First-principles data

TiFe3Al2 (P4/mmm) (-3.6% biaxial strain in the (001) plane, other dimensions held) was studied in PBEsol+DMFT, where its largest lasting moment of a d shell in the paramagnet equals 0.606 μB, its largest instantaneous moment of a d shell equals 1.710 μB and its mass enhancement of the quasiparticles equals 1.544. rhombohedral WTi<sub>4</sub>C<sub>4</sub>N (R-3m) was studied in HSE06, where its theoretical band gap equals 0.00 eV.